| Formula | Symmetry | System | Theory | Remark | Result |
|---|---|---|---|---|---|
| Ga-Zn-O in the amorphous phase (Ga:Zn at. ratio 5:1) | - | Ga atom (bonded to 4 O; 3.63 Å from the defect) at interstitial H (charge -1; as H on metal; nearest metals Ga at 1.7 Å, Ga at 1.9 Å, Ga at 2.7 Å, Ga at 3.3 Å and Ga at 3.4 Å) | r2SCAN | such values missed their lab check; a learned potential made the glass; usually not the lowest form at this charge | gallium-71 quadrupolar coupling C_Q -8.4 MHz; η (EFG) 0.62 |
| c-BAs | - | silicon–vacancy defect pair (Si_B–V_B), lowest-energy structure taken separately for each charge | DD-r²SCAN | not checked against measurements | (-/2-) thermodynamic transition level above the valence band edge 1.23 eV; dε(-1/-2)/dP, referenced to the VBM 2 meV/GPa; linear pressure coefficient of E_CBM − ε(-1/-2) -8 meV/GPa |
| GaAs | - | gold atom occupying a gallium lattice site, neutral defect with 2 unpaired electrons | PBEsol | rough, as its electronic state depends on the k-points | Au-As bond length (4 nearest As atoms) 2.49 angstrom; Au–As bond-stretching stiffness for each of the 4 As atoms closest to Au 5.3 eV/Å² |
| solid Ti(OCH2tBu)2(C6H6NO)2 (C6H6NO has SMILES [O-]Cc1ccccn1) | - | molecular crystal (Cc, 2 f.u. per primitive cell) | rev-vdW-DF2 | - | mean r(Ti–O) 1.895 angstrom; mean r(Ti–N) 2.256 angstrom; nearest O–H distance between neighboring molecules 2.44 angstrom; nearest C–H distance between neighboring molecules 2.78 angstrom; shortest H···H contact between neighboring molecules 2.25 angstrom; nearest Ti–C distance between neighboring molecules 4.17 angstrom |
| vacant O site with NH introduced, near the interface of amorphous SiO2 on amorphous InGaZnO4 | - | a-InGaZnO4 side of interface 1, d = 6.4 Å | r2SCAN | one site in one model; the glass itself may hold the carrier; the passivant doesn't stay bonded at the defect; a nearby site is lower; a lower state of another sort isn't counted; includes a wider rearrangement of the stack; an unsure charge correction; the same calculation in HSE06 missed its lab check | thermodynamic charge-state transition energy (+6/+3) measured from the valence band top of amorphous InGaZnO4 0.52 eV |
| Mo | Im-3m, #229 | Fe_Mo at the 71° mixed 1/2⟨111⟩ dislocation, dislocation with b = 1/2⟨111⟩ lying along ⟨111⟩ in the (110) slip plane, defect–image distance 8.1 Å along the line | RPBE on PBEsol geometries | the same calculation in r2SCAN missed its lab check in other metals | segregation energy to the dislocation, sign chosen so that positive means attraction 0.82 eV |
| reaction of [Ge(C2O4)2(OH)2]²⁻ with C2H2O4 in water to give [Ge(C2O4)3]²⁻ plus 2 H2O | - | ligand, in any protonation state: oxalate | r²SCAN-D4/SMD//B3LYP-D4 with no outer waters | not checked against measurements, and ωB97M-V/SMD's mean absolute error on binding constants is 9.3 log units | log10(Keq) at T = 25 °C 8.3 |
| zinc blende Si0.5Ge0.5 | F-43m, #216 | tin–vacancy defect pair (Sn_Ge–V_Si), chemically ordered alloy, net charge 0, total spin 1, point group approx. C3v | r²SCAN on HSE06 geometries | the ground state is unsure; probably depends on the cell's size | spin population summed over all Ge atoms 1.22 electrons; spin population summed over all Si atoms 0.81 electrons; spin population summed over all Sn atoms -0.02 electrons |
| diffusion of the B interstitial or interstitialcy along the Σ5 (310)[001] symmetric tilt grain boundary in diamond-cubic Si | - | charge 0 | r2SCAN | not checked against measurements | migration barrier along [001] 0.77 eV; migration barrier along [1-30] 0.92 eV |
| NH2/NH-terminated β-Si3N4(0001) (6.0 NH2/nm², 6.0 NH/nm²) | - | etch step (*N)SnF3 + HF(g) → *NH + SnF4(g) (HF breaking the last Sn-N back bond; once the site has reacted with 2 HF; Sn in place of the reacting Si atom; the site also has a dative bond to *NH; the site also has a dative bond to *NH2), A_cell = 1.50 nm² | transition-state theory on HSE06-D3(BJ)//r²SCAN+rVV10 | r2SCAN+rVV10 missed its lab check on barriers; the products lie above the transition state | log10(k/s⁻¹) for barrier crossing from the adsorbed state at 25 °C -11.7; log10(k/s⁻¹) for barrier crossing from the adsorbed state at 250 °C -1.2; log10(k/s⁻¹) for barrier crossing from the adsorbed state at 600 °C 4.4 |
| MgZnO2 (Pmc21) with 6.25% of the Mg sites occupied by Sn (1.3×10²¹ cm⁻³) | - | atomically ordered alloy, neutral dopants on a regular lattice, r2SCAN cell of the dopant-free crystal, SOC off | r2SCAN | not checked against measurements; one dopant per cell can't show mixed charge states | number of itinerant carriers in the host bands per dopant 0.00 |
| amorphous Si42C10O64 cell representing H-free SiOC with 9 at.% C | - | reaction Si-C + H2S → Si-SH + H-C of one molecule with one Si-C bond, at one bond of length 2.05 Å chosen for a low saddle-point energy, nearest neighbours 2 O and 2 C for the attacked Si and 4 Si for the leaving C (at 100°, 101° and 113° relative to the bond) | rev-vdW-DF2 on r²SCAN+rVV10 geometries | the same calculation in r2SCAN+rVV10 missed its lab check on reaction energies; the glass is a bond-switching model | overall reaction energy from the free gas molecule and guest-free glass to the product (negative if downhill) 0.20 eV |
| CH3CH(CH3)OH* dissociation into CH3C(CH3)OH* + H* on the Ir(111) surface at an acac coverage of 3.1 nm⁻² | - | 1.61 nm² cell, acac: acetylacetonate | RPBE//rev-vdW-DF2 | the layer has a lower arrangement that the search missed; the layer rearranges into a higher form than its reference, and a lower one may exist; the search may have missed a lower arrangement of the layer; a lower path, on which other bonds change too, may exist; the barrier may be too low, as DFT didn't follow the whole path; the reactant is unbound in this method, so this means little | forward activation barrier from the adsorbed reactant 1.85 eV |
| amorphous Al2O3 between Mo(110) electrodes with 6.2 more O per nm² | - | Al atom (bonded to 3 O at 1.72 to 1.77 Å and 1 C at 1.89 Å; bonded to the added C; 2.8 Å into the amorphous Al2O3 from the electrode's outer plane) at C on O's site (0.9 Å outside the electrode's outer plane) in a stack | PBEsol ΔSCF on r²SCAN geometries | atoms' shifts narrowly missed their lab check; one small model of the interface; the stack has a lower, rebuilt form; includes a wider rearrangement of the stack; atoms move off their sites; the oxide's binding energies are probably too high | Al 2p BE (vs. EF, calibrated to one measured line) 73.64 eV |
| an S vacancy with added N near the interface of amorphous HfO2 on monolayer WS2 | - | 1.5 Å into the monolayer WS2 from interface 1 | r²SCAN+rVV10 | one site in one model; not checked against measurements | passivation reaction energy (negative = exothermic) with N2 molecules as the reservoir, EF at mid-gap of monolayer WS2 -1.89 eV; passivation reaction energy (negative if exothermic) from NH3, releasing 3/2 H2 (Fermi level at mid-gap of monolayer WS2) -0.89 eV |
| amorphous SiO2 surface with OSiMe3 and OH coverages of 2.1 and 2.1 nm⁻², respectively | - | etch step (*O)3Si(OSi(CH3)3) + HF(g) + H2O(g) → (*O)2SiF(OSi(CH3)3) + *OH + H2O(g) (HF breaking the Si-O back bond, with H2O as the proton's relay), reacting Si initially has O nearest neighbors at 1.59, 1.61, 1.65 and 1.65 Å and loses its bond to the one at 1.61 Å, 1.45 nm² cell | r²SCAN+rVV10 | one patch of a glass that a learned potential made; one site of one small amorphous model | calculated band gap of the thin slab before the reaction step, including surface states 5.60 eV; calculated band gap Eg of the thin slab after reaction (surface states included, any gas-phase product removed) 5.75 eV |
| amorphous In-Ga-Zn oxide (In:Ga:Zn = 2:3:1) | - | O atom (neighbours Ga at 1.91 Å (which has 4 O), In at 2.14 Å (5 O), In at 2.38 Å (6 O), In at 2.39 Å (6 O)), defect-free, quenched sample 5, 1 eV broadening, energy scale calibrated to ZnO's measured peak | LAK with a full core hole on r²SCAN geometries | not checked against measurements; a learned potential made the glass | O K-edge absorption cross section at the 1st of 3 peaks 1.30 Mb; X-ray absorption cross-section σ at the 2nd of 3 O K-edge peaks 0.62 Mb; oxygen K-edge X-ray absorption cross section at peak 3 of 3 0.55 Mb |
| amorphous InGaZnO4 with 6.9 OH per nm² | - | Si atom (in a molecule with no bond to the surface; bonded to 3 H and N) of intact adsorbed SiH3(NiPr2), coverage 0.86 per nm² | PBEsol ΔSCF on r²SCAN+rVV10 geometries | its lab check passed, but had no case like this; one small patch, and a learned potential made the glass; the surface is metastable, as it has a lower form | BE(Si 2p3/2) relative to E_vac of the surface prior to adsorption (single-line experimental calibration) 105.59 eV |
| ordered Hf0.5Zr0.5O2 | Pc, #7 | cobalt atom occupying a hafnium lattice site, polar orthorhombic phase, Hf and Zr in alternate (001) planes, charge -3, spin 1, about C1 symmetry, nucleus: Zr with 7 O at 1.97 to 2.29 Å, 3.15 Å from the atom with the most spin | HSE06 | hardly checked against measurements for such a metal; the isotropic part is numerically unsure by about 3 MHz; the isotropic part lacks core polarization | isotropic hyperfine parameter a for zirconium-91 -1.91 MHz |
| InP | - | magnesium–phosphorus defect pair (Mg_In–P_In), charge +1, Cs symmetry, local vibrational mode: the 8th highest of 12 found about its light atoms, in a phonon gap | r2SCAN | further local modes may be missing | fraction of the mode's kinetic energy on one P atom 2.27 Å from the defect P (3rd largest among 3 such atoms) 0.04; angular deviation from ⟨110⟩ of the motion of the magnesium atom in the defect 16 ° |
| amorphous Ga2O3 | - | Ga atom (bonded to 5 O; 3.68 Å from the defect) at an O vacancy with one H 2.1 Å away (charge -1; as H on metal; the missing O was bonded to 3 Ga; the metals nearest to the vacant site are Ga at 1.4 Å, Ga at 1.6 Å, Ga at 2.2 Å, Ga at 3.2 Å and Ga at 3.6 Å) | LAK on r²SCAN geometries | such values missed their lab check; a learned potential made the glass; metals trap two of the electrons | gallium-71 quadrupolar coupling C_Q 11.4 MHz |
| amorphous indium gallium zinc oxide with an atomic ratio of In:Ga:Zn = 1:1:2 | - | O atom (bonded to 2 In and 1 Zn; to 2 In and 2 Zn without the defect; 3.93 Å from the defect) at interstitial H (charge -1; as a hydroxyl; nearest metals Zn at 2.4 Å, Zn at 2.4 Å, Zn at 2.5 Å, Zn at 2.8 Å and In at 2.9 Å) | r2SCAN | not checked against measurements; a learned potential made the glass; it may ionize in a larger cell; metals trap two of the electrons, and in HSE06 such forms are almost never as stable as charge +1; includes a lasting rearrangement of the glass; without the cell's charged background, about 0.2 eV higher per unit of positive charge; with the core hole its sign may differ | O 1s BE shift (initial state only) vs. mean O BE of the defect-free film -0.37 eV; initial-state ΔBE(O 1s) vs. the same atom without the defect -0.19 eV |
| bare Al(111) | - | surface Al atom (bonded to 9 Al, and to C of the adsorbate; level with the adsorbate-free surface's top heavy atom) beside the adsorbed product of the step Ni(CO)4 → Ni(CO)3* + CO*, coverage 0.91 per nm² | r²SCAN+rVV10 | the product may have lower forms | smallest bond length d(Al–Al) 2.81 angstrom; maximum bond distance r_max(Al–Al) 2.86 angstrom; Al–C bond length to the adsorbate 2.01 angstrom |
| single Cs atom on suspended single-layer 1T-ZrS2 with one V_S in the top face | - | at the site where it settles coming from above | r²SCAN+rVV10 | - | atoms-in-molecules (AIM) charge on Cs 0.88 e; shortest cesium–sulfur distance 3.90 angstrom; shortest cesium–zirconium distance 4.31 angstrom |
| F-covered Au(111) at a coverage of 13.7 F atoms/nm², starting from the clean surface | - | reaction HF(g) → F(surface) + 1/2 H2(g), 0.87 nm² slab cell | rev-vdW-DF2//r²SCAN+rVV10 | r2SCAN+rVV10 missed its lab check; a rebuilt layer, which a real surface needn't reach | mean reaction energy between zero coverage and this coverage 1.14 eV |
| amorphous indium gallium zinc oxide with an atomic ratio of In:Ga:Zn = 1:3:2 | - | O atom (bonded to 2 In and 2 Zn; 2.92 Å from the defect) at an O vacancy (charge +2; the missing O was bonded to 1 In, 2 Ga and 1 Zn; nearest metals In at 2.0 Å, Ga at 2.3 Å, Zn at 2.4 Å, Ga at 2.4 Å and In at 2.7 Å) | HSE06 on r²SCAN geometries | such values missed their lab check; a learned potential made the glass; includes a lasting rearrangement of the glass | C_Q(¹⁷O) -1.91 MHz |
| the gas-phase ligand exchange MoHCl4 + SiH4 → MoH2Cl3 + SiH3Cl | - | - | PBE0-D3(BJ)//ωB97X-D3(BJ) (ωB97X-V for some structures) | not checked against measurements | enthalpy of activation at 298 K (doublet pathway, from separated reactants) 32.8 kJ mol⁻¹ |
| Ta2N | P-3m1, #164 | random substitution of nitrogen by fluorine, c = 3.0/100 per lattice site, or 9% relative to N sites only | r²SCAN on PBEsol geometries | many defects may have changed form on relaxing | approx. Ta share of PDOS(EF) 95 %; approx. N share of PDOS(EF) 4 %; approx. F share of PDOS(EF) 1 % |
| gaseous InCl2(NC4H8) | - | name: dichloro(pyrrolidino)indium | G0W0@ωB97X-D3(BJ)//ωB97X-D3(BJ) | not checked against measurements | ionisation energy of occupied level 26, counted from the highest, degenerate levels grouped 28.3 eV |
| Ga-Zn-O in the amorphous phase (Ga:Zn at. ratio 1:1) | - | O atom (bonded to 2 Ga and 1 Zn; 3.68 Å from the defect) at an O vacancy (charge +2; the missing O was bonded to 2 Ga and 1 Zn; nearest metals Ga at 1.9 Å, Zn at 2.0 Å, Ga at 2.7 Å, Ga at 3.3 Å and Zn at 3.4 Å) | r2SCAN | such values missed their lab check; a learned potential made the glass; the sign means little, as η is near 1 | C_Q(¹⁷O) 4.82 MHz; η (EFG) 0.96 |
| amorphous In-Ga oxide (In:Ga = 3:1) | - | O atom (bonded to 4 In at 2.14 to 2.24 Å), defect-free, quenched sample 7 | r²SCAN with semicore states | such values missed their lab check; a learned potential made the glass; the sign means little, as η is near 1 | C_Q(¹⁷O) -1.87 MHz |
| dissociation of adsorbed HN(CH3)2 into adsorbed N(CH3)2 and H on Mo/Si-terminated tetragonal MoSi2(110) | - | - | rev-vdW-DF2 | - | d(N–H) at the transition state for the bond being cleaved 1.59 angstrom; TS imaginary mode frequency with a frozen slab (absolute value) 1119 cm-1; transition-state net Bader charge of the adsorbate -0.42 e; ZPE correction to Ea,fwd -0.26 eV |